DFT results

When the Ag-decorated Σ5 (310)[001] symmetric tilt grain boundary in bcc W (substituting for W, 1.26 solute atoms per nm²) is calculated with r²SCAN, the shortest Ag-W contact is 2.59 Å, the q_Bader(Ag solute) is -0.56 e and the increase in normal expansion over the pure, solute-free grain boundary is 0.02 Å.